DFT results

crystal & space group & theory & effective mass of electrons in the (001) plane [m_e] & conduction-band effective mass along c [m_e] \\
\hline
NaAgTiCl$_{6}$ & P312 & r2SCAN+rVV10 & 4.5 & 15 \\